Calculated properties

Y₂Ag (space group I4/mcm, No. 140) by PET-OMat-S (machine-learned potential) -> elastic constant C11 54.84 GPa, elastic constant C12 61.72 GPa, elastic constant C13 38.77 GPa, elastic constant C33 74.15 GPa, elastic constant C44 2.34 GPa
RhGa₃ (space group Pm3̄m, No. 221) by PET-OMat-S (machine-learned potential) (remark: doubtful: the cell is unstable against strain in DFT) -> elastic constant C11 109.2 GPa, elastic constant C12 96.25 GPa, elastic constant C44 -14.48 GPa
Ti₂N (space group R3̄m, No. 166) by PET-OMAD-S (machine-learned potential) (remark: doubtful: the cell is unstable against strain in DFT) -> elastic constant C11 310.3 GPa, elastic constant C12 92.17 GPa, elastic constant C13 81.68 GPa, elastic constant C33 362.9 GPa, elastic constant C44 3.67 GPa
NiLi₇ (space group Fm3̄m, No. 225) by SevenNet-l3i5 (machine-learned potential) -> elastic constant C11 23.75 GPa, elastic constant C12 24.94 GPa, elastic constant C44 18.89 GPa
Mg₃HgO₄ (space group P6̄m2, No. 187) by PBEsol -> elastic constant C11 144.3 GPa, elastic constant C12 149.3 GPa, elastic constant C13 80.34 GPa, elastic constant C33 141.4 GPa, elastic constant C44 44.97 GPa, shear modulus (Hill average) 16.57 GPa
GdLiO2 (space group R-3m) by SevenNet-0 (machine-learned potential) -> elastic constant C11 159.3 GPa, elastic constant C12 59.07 GPa, elastic constant C13 43.73 GPa, elastic constant C33 189.4 GPa, elastic constant C44 -2.29 GPa
MnIn₁₂ (space group Im3̄, No. 204) by SevenNet-l3i5 (machine-learned potential) -> elastic constant C11 38.67 GPa, elastic constant C12 35.56 GPa, elastic constant C44 0.23 GPa
K₃NbS₄ (space group I4̄3m, No. 217) by PET-OMAD-S (machine-learned potential) (remark: doubtful: the cell is unstable against strain in DFT) -> elastic constant C11 44.24 GPa, elastic constant C12 4.57 GPa, elastic constant C44 -7.34 GPa
Ba₂AuInO₄ (space group P4/mmm, No. 123) by MACE-MPA-0 (machine-learned potential) -> elastic constant C11 139.1 GPa, elastic constant C12 45.11 GPa, elastic constant C13 42.22 GPa, elastic constant C33 152.2 GPa, elastic constant C44 -5.37 GPa
KSr₂Nb₃O₁₀ (space group P4/mmm, No. 123) by SevenNet-l3i5 (machine-learned potential) (remark: doubtful: the cell is unstable against strain in DFT) -> elastic constant C11 255.2 GPa, elastic constant C12 35.29 GPa, elastic constant C13 51.35 GPa, elastic constant C33 111.0 GPa, elastic constant C44 -51.71 GPa
PdSnF₆ (space group R3̄, No. 148) by PBEsol (remark: doubtful: the cell is unstable against strain in DFT) -> elastic constant C11 10.64 GPa, elastic constant C12 4.15 GPa, elastic constant C13 10.41 GPa, elastic constant C33 43.32 GPa, elastic constant C44 -6.44 GPa
Ca4Nb2S9 (space group P63/m) by r2SCAN -> elastic constant C11 72.15 GPa, elastic constant C12 75.53 GPa, elastic constant C13 33.02 GPa, elastic constant C33 55.37 GPa, elastic constant C44 19.01 GPa
MgWO4 (space group I41/a) by PBEsol (remark: doubtful: the cell is unstable against strain in DFT) -> elastic constant C11 143.9 GPa, elastic constant C12 96.14 GPa, elastic constant C13 79.96 GPa, elastic constant C33 138.0 GPa, elastic constant C44 4.46 GPa
PdIn₂F₆ (space group Fm3̄m, No. 225) by SevenNet-l3i5 (machine-learned potential) -> elastic constant C11 26.22 GPa, elastic constant C12 10.57 GPa, elastic constant C44 -1.91 GPa
VPt₂Al (space group Fm3̄m, No. 225) by SevenNet-0 (machine-learned potential) (remark: doubtful: the cell is unstable against strain in DFT) -> elastic constant C11 112.7 GPa, elastic constant C12 204.3 GPa, elastic constant C44 -523.2 GPa
Si₃Sb₄ (space group P6₃/m, No. 176) by LDA -> elastic constant C11 52.30 GPa, elastic constant C12 24.79 GPa, elastic constant C13 34.85 GPa, elastic constant C33 68.86 GPa, elastic constant C44 -5.59 GPa